Computed values

Compound, Symmetry, Method, Volume per atom [Å³/atom]
SrMn3O4, I-42m, DFT (r2SCAN), 13.4